DFT results

Task: estimate the DFT (r2SCAN) result for Sr2Pd2Al (C2/c).
Answer: mean Bader charge (Sr) 1.30 e, mean Bader charge (Pd) -1.66 e and mean Bader charge (Al) 0.73 e

Q: What does DFT (r2SCAN) give for Ca2Ni6GeC (R-3m)?
A: The mean Bader charge (Ca) is 1.34 e, the mean Bader charge (Ni) is -0.18 e, the mean Bader charge (Ge) is -0.48 e and the mean Bader charge (C) is -1.09 e.

Task: estimate the r2SCAN+rVV10 result for Ca2YRh (Amm2).
Answer: mean Bader charge (Ca) 0.98 e, mean Bader charge (Y) 0.45 e and mean Bader charge (Rh) -2.41 e

Q: What does r2SCAN+rVV10 give for Y5RhTe4 (I4/mmm)?
A: The mean Bader charge (Y) is 1.64 e, the mean Bader charge (Rh) is -2.23 e and the mean Bader charge (Te) is -1.49 e.

Task: estimate the DFT (r2SCAN) result for TaNb2In (P4/mmm).
Answer: mean Bader charge (Ta) 0.00 e, mean Bader charge (Nb) 0.31 e and mean Bader charge (In) -0.63 e

Task: estimate the r2SCAN+U result for K2NpHfO6 (Fm-3m).
Answer: mean Bader charge (K) 0.85 e, mean Bader charge (Np) 2.86 e, mean Bader charge (Hf) 2.72 e and mean Bader charge (O) -1.21 e

Task: estimate the r2SCAN+rVV10 result for Ba8AuBi5 (I-4).
Answer: mean Bader charge (Ba) 1.24 e, mean Bader charge (Au) -1.01 e and mean Bader charge (Bi) -1.78 e

Task: estimate the DFT (r2SCAN) result for Ca2ZnF8 (P-1).
Answer: mean Bader charge (Ca) 1.70 e, mean Bader charge (Zn) 1.60 e and mean Bader charge (F) -0.63 e

Q: What does DFT (r2SCAN) give for Ca2FeNi3Ge4 (P-4m2)?
A: The mean Bader charge (Ca) is 1.39 e, the mean Bader charge (Fe) is 0.20 e, the mean Bader charge (Ni) is -0.46 e and the mean Bader charge (Ge) is -0.40 e.

Task: estimate the DFT (r2SCAN) result for CaAu6Zn (P4/mmm).
Answer: mean Bader charge (Ca) 1.49 e, mean Bader charge (Au) -0.36 e and mean Bader charge (Zn) 0.66 e

Q: What does DFT (r2SCAN) give for RbEr2Cu3S5 (Cmcm)?
A: The mean Bader charge (Rb) is 0.82 e, the mean Bader charge (Er) is 1.92 e, the mean Bader charge (Cu) is 0.46 e and the mean Bader charge (S) is -1.21 e.

Q: What does DFT (r2SCAN) give for KAgHfF6 (P312)?
A: The mean Bader charge (K) is 0.92 e, the mean Bader charge (Ag) is 0.80 e, the mean Bader charge (Hf) is 2.90 e and the mean Bader charge (F) is -0.77 e.

Task: estimate the r2SCAN+U result for LiTlCoF6 (P4_2nm).
Answer: mean Bader charge (Li) 0.93 e, mean Bader charge (Tl) 1.95 e, mean Bader charge (Co) 1.56 e and mean Bader charge (F) -0.74 e

Q: What does r2SCAN+U give for SrLaMnO4 (Cmcm)?
A: The mean Bader charge (Sr) is 1.58 e, the mean Bader charge (La) is 2.11 e, the mean Bader charge (Mn) is 1.78 e and the mean Bader charge (O) is -1.37 e.

Task: estimate the DFT (r2SCAN) result for Ni21Ge2B6 (Fm-3m).
Answer: mean Bader charge (Ni) 0.05 e, mean Bader charge (Ge) 0.32 e and mean Bader charge (B) -0.29 e

Q: What does DFT (r2SCAN) give for ScNiAuZn (F-43m)?
A: The mean Bader charge (Sc) is 1.61 e, the mean Bader charge (Ni) is -0.54 e, the mean Bader charge (Au) is -1.28 e and the mean Bader charge (Zn) is 0.21 e.

Task: estimate the DFT (r2SCAN) result for ScAu3Al (C2/m).
Answer: mean Bader charge (Sc) 1.67 e, mean Bader charge (Au) -1.09 e and mean Bader charge (Al) 1.61 e

Task: estimate the DFT (r2SCAN) result for Pd3Pt4In2 (C2/m).
Answer: mean Bader charge (Pd) -0.11 e, mean Bader charge (Pt) -0.43 e and mean Bader charge (In) 1.02 e

Task: estimate the DFT (r2SCAN) result for Co4ZnGa11 (P2/m).
Answer: mean Bader charge (Co) -0.59 e, mean Bader charge (Zn) 0.15 e and mean Bader charge (Ga) 0.20 e

Q: What does DFT (r2SCAN) give for Mn3Ni20P6 (Fm-3m)?
A: The mean Bader charge (Mn) is 0.89 e, the mean Bader charge (Ni) is -0.01 e and the mean Bader charge (P) is -0.42 e.

Task: estimate the DFT (r2SCAN) result for TaMnRuPt (Pmmm).
Answer: mean Bader charge (Ta) 1.41 e, mean Bader charge (Mn) 0.71 e, mean Bader charge (Ru) -0.72 e and mean Bader charge (Pt) -1.40 e

Q: What does r2SCAN+rVV10 give for CuIn2Se3S (P1)?
A: The mean Bader charge (Cu) is 0.51 e, the mean Bader charge (In) is 1.14 e, the mean Bader charge (Se) is -0.65 e and the mean Bader charge (S) is -0.84 e.

Q: What does DFT (r2SCAN) give for Li2GeTeO6 (R3)?
A: The mean Bader charge (Li) is 0.92 e, the mean Bader charge (Ge) is 2.52 e, the mean Bader charge (Te) is 3.41 e and the mean Bader charge (O) is -1.29 e.

Q: What does DFT (r2SCAN) give for CaMg14Zr (P4/mmm)?
A: The mean Bader charge (Ca) is 1.15 e, the mean Bader charge (Mg) is 0.19 e and the mean Bader charge (Zr) is -3.81 e.